First-principles data

| crystal | space group | theory | compression modulus [GPa] |
|---|---|---|---|
| AgPN₂ | I4̄2d, #122 | GAM | 169 |
| LiCdBi | F4̄3m, #216 | DFT-LDA | 41 |